Calculated properties

Formula	Symmetry	Case	Functional	Remark	Result
cubic ruthenium monosilicide	Pm-3m	freestanding 0.21-nm-thick (110)-oriented thin film, 1 atomic layer, 300 K, current along [001]	r2SCAN	not checked against measurements; magnetic here, unlike the bulk, perhaps spuriously	ballistic conductance per width (Fermi level shifted by -0.2 eV) 3.06 G₀/nm; ballistic conductance per width (Fermi level shifted by -0.1 eV) 3.06 G₀/nm; ballistic conductance per width (Fermi level shifted by +0.1 eV) 3.22 G₀/nm; ballistic conductance per width (Fermi level shifted by +0.2 eV) 3.37 G₀/nm
α-cristobalite SiO2(101) surface with 4.9 single silanol groups per nm²	-	C atom (in C8H24N4Ta; bonded to 3 H and N; one of 8 alike) of the adsorbed product of the step O-H* + Ta(NMe2)5 → O-Ta(NMe2)4* + HNMe2, coverage 0.61 per nm²	PBEsol ΔSCF on r2SCAN+rVV10 geometries	not checked against measurements; the product may have lower forms	core-level C 1s binding-energy shift (relative to C bonded to 3 H and N in gaseous Ta(NMe2)5) 0.43 eV
the reaction W(cyclo[CCHCHCHCHCH])(C6H6)* → W(C6H6)* + cyclo[CCHCHCHCHCH]* on Si-terminated tetragonal WSi2(112)	-	-	r2SCAN+rVV10//rev-vdW-DF2	this method puts whole depositions too far uphill	reaction energy (each species adsorbed separately) -1.85 eV
reaction Ir(MeCp)(cod)* → Ir(MeCp)* + cod* on Ir(211)	-	cod: 1,5-cyclooctadiene	harmonic transition-state theory on rev-vdW-DF2	this method missed its lab check on barriers; DFT didn't follow the whole path; an earlier saddle may be higher	log10 of the forward rate constant in s⁻¹ (200 °C) 5.6; log10 of the forward rate constant in s⁻¹ (300 °C) 7.0; log10 of the forward rate constant in s⁻¹ (400 °C) 8.0; log10 of the backward rate constant in s⁻¹ (300 °C, per site at unit coverages) -6.5; log10 of the reaction probability per collision from the gas (300 °C) 0.0
NH2/NH-terminated amorphous Si3N4 (4.3 NH2/nm², 4.3 NH/nm²)	-	reaction N-H* + Hf(NO3)4 → N-Hf(NO3)3* + HNO3, 1.16 nm² cell	r2SCAN+rVV10	this method missed its lab check on barriers; crowded by its periodic images; its edge-sharing tetrahedra may be unusually reactive; one patch of a glass that a learned potential made; the slab has a lower form	activation barrier (from the adsorbed state) 1.11 eV; transition-state energy (relative to the separated reactants) -0.78 eV
the gas-phase dissociative ionization e⁻ + SiMe2(OMe)2 → SiMe(OMe)2⁺ + CH3 + 2 e⁻	-	-	B2GP-PLYP-D3(BJ)//ωB97X-D3(BJ)	not checked against measurements	thermochemical threshold energy at 0 K 9.84 eV
cleavage of the Se(SH)–Cl bond in gas-phase SeCl(SH)	-	-	CCSD(T)//ωB97X-D3(BJ)	not checked against measurements	bond dissociation energy at 0 K 2.35 eV
cubic rhodium aluminide	Pm-3m	random substitution of aluminum by copper, 2.8 per 100 lattice sites, or 6% of the Al sites, atoms at rest, averaged over directions	LDA + Kubo-Greenwood on PBEsol geometries	not checked against measurements; the extrapolation to zero broadening is over 20% unsure	residual resistivity 14.3 μΩ cm; residual resistivity per defect concentration 5.1 μΩ cm per % of sites
Cr-substituted polar orthorhombic ZrO2 with Cr on 6.25% of cation sites and 1.56% of the O sites vacant to compensate it	-	stress-free, one quasi-random Zr30Cr2O63 cell, uniform polarization reversal through the tetragonal structure	r2SCAN	not checked against measurements	energy of the reversed state relative to the start, with the dopants left in place 27.9 meV per formula unit; spontaneous polarization (half the charge switched along c) 44.4 μC/cm²
bare anatase TiO2(101)	-	ordered monolayer of the alcohol C4H10O (R-OH → RO* + H*, R = butyl, H* on a surface anion), 3.45 molecules per nm², 2 per cell	rev-vdW-DF2	protons moved, so the layer isn't quite the equation's product	number of gauche bonds in the tails 0 per cell; mean number of bonds to the surface 1 per molecule; mean bond length from the molecule's O to the surface's Ti 2.25 Å
diamond cubic elemental silicon	Fd-3m	Cr at an interstitial site (Cr_i), charge +1, spin 5/2, about Td symmetry, nucleus: Cr with 10 Si at 2.47 to 2.76 Å, part of the defect and with the most spin	PBEsol on HSE06 geometries	-	net spin on the atom (in its Voronoi cell) 3.280 electrons
underdense amorphous InGaZnO4 of density 4.75 g/cm³	-	Zn atom (bonded to 4 O; 3.29 Å from the defect) at an O vacancy holding two H (charge 0; as two H on metals; the missing O was bonded to 2 In, 1 Ga and 1 Zn; nearest metals Zn at 2.0 Å, Ga at 2.4 Å, In at 2.5 Å, In at 2.5 Å and Ga at 3.3 Å)	HSE06 on r2SCAN geometries	such values missed their lab check; a learned potential made the glass	quadrupole coupling C_Q of ⁶⁷Zn 32.0 MHz
polar o-phase (Pca21) Hf0.5Zr0.5O2 containing uncompensated O vacancies at a site concentration of 1.56%	-	(111) film at +2% biaxial strain, one quasi-random Hf16Zr16O63 cell, single domain, axis 1 the long one and 3 along the polarization as counted from fluorite	r2SCAN+rVV10	not checked against measurements	piezoelectric constant e33 -1.61 C/m²; piezoelectric constant e31 -2.32 C/m²; piezoelectric constant e32 -1.79 C/m²; piezoelectric constant e15 -0.36 C/m²; piezoelectric constant e24 0.69 C/m²
aqueous reaction HF + H16OSi10 (SMILES O[Si]12[SiH2][SiH]3[SiH2][SiH]([SiH2][SiH]([SiH2]3)[SiH2]1)[SiH2]2) → H17FOSi10 (SMILES O[Si]1(F)[SiH2][SiH]2[SiH2][SiH]([SiH3])[SiH2][SiH]([SiH2]2)[SiH2]1)	-	undissociated molecules at 1 mol/L in pure water, no explicit solvent	r2SCAN-D4/SMD//B3LYP-D4	checked against only a few measurements; the continuum hydrates HF too weakly	Gibbs energy of reaction at 25 °C -83.9 kJ/mol
hydroxylated monoclinic HfO2(-111) surface (2.3 terminal OH/nm², 2.3 bridging OH/nm²)	-	S atom (bonded to 2 C, and to Hf of the surface) of intact adsorbed thiophene, coverage 0.76 per nm²	r2SCAN on r2SCAN+rVV10 geometries	-	Bader charge of S (ground state) 0.15 e; Bader charge of S (with the core hole, counting its charge) -0.03 e; adsorbate's gain of Bader electrons with the core hole (which overstates the charge transfer) 0.15
CHCHCHCHCH(ads) → CHCHCHCHC(ads) + H(ads) on the Ru(10-11) surface	-	-	RPBE//rev-vdW-DF2	-	activation barrier from the adsorbed reactant 0.30 eV
aqueous cleavage of the Si-Si bond of SiH(OH)-SiH2 in the ring SiH(OH)(SiH2)3 (a cluster model of amorphous silicon) by water	-	3 further explicit waters, in pure water, direct path with no adduct	ωB97M-V/SMD//B3LYP-D4	this method missed its lab check; the change with temperature is unreliable	Gibbs energy barrier at 80 °C (largest rise from the reactants or any minimum reached first) 71.6 kJ/mol; log10 of the Eyring rate per bond in s⁻¹ (80 °C, in pure water) 2.3; Gibbs energy barrier at 160 °C (largest rise from the reactants or any minimum reached first) 84.5 kJ/mol; log10 of the Eyring rate per bond in s⁻¹ (160 °C, in pure water) 2.8
RuH2(PF3)3/RuAl(100) (Al-terminated)	-	-	r2SCAN+rVV10//rev-vdW-DF2	the same calculation in rev-vdW-DF2 missed its lab check	formation energy (against Ru(s), HF(g), PH3(g) and H2(g)) -8.20 eV
gaseous RhH(acac)2	-	acac: acetylacetonate	ωB97X-D3(BJ)	-	dipole moment 0.28 D
a-InZnO (In:Zn = 1:3)	-	O atom (of those within 4 Å) whose 1s level changes most at interstitial H (charge -1)	HSE06 ΔSCF on r2SCAN geometries	not checked against measurements; a learned potential made the glass; without the cell's charged background, about 0.2 eV higher per unit of positive charge; some sites include a lasting rearrangement of the glass; most sites probably have a lower form	core-level O 1s binding-energy shift (relative to its element's mean in the defect-free film, mean over 16 sites) -0.33 eV; core-level O 1s binding-energy shift (relative to its element's mean in the defect-free film, lowest of 16 sites) -0.97 eV; core-level O 1s binding-energy shift (relative to its element's mean in the defect-free film, highest of 16 sites) 0.59 eV; core-level O 1s binding-energy shift (relative to its element's mean in the defect-free film, mean over the 5 sites where it's bonded to 2 In and 2 Zn) -0.34 eV; core-level O 1s binding-energy shift (relative to its element's mean in the defect-free film, mean over the 8 sites where it's bonded to 1 In and 3 Zn) -0.20 eV
gaseous SiI(OMe)⁺	-	doublet, cation of: iodo(methoxo)silicon	ωB97X-D3(BJ)	-	Si-I distance 2.348 Å; Si-O distance 1.559 Å; I-Si-O angle 119 degrees
gas-phase reaction W(NtBu)2(OiPr)2 → W(NtBu)2(OiPr) + OiPr	-	-	ωB97M(2)//PBE0-D3(BJ)	not checked against measurements	bond dissociation enthalpy at 298 K 437.6 kJ/mol
the gas-phase ion-pair formation e⁻ + W(CO)4(PH3) → W(CO)3(PH3)⁻ + CO⁺ + e⁻	-	-	PBE0-D3(BJ)//ωB97X-D3(BJ)	not checked against measurements	thermochemical threshold energy at 0 K 14.49 eV
V_O with added N near the a-HfO2/a-InGaZn4O7 interface	-	0.2 Å into the amorphous HfO2 from interface 1	HSE06	one site in one model; this method missed its lab check	isotropic N-14 hyperfine coupling of the atom with the most spin (charge state +3) 25.3 MHz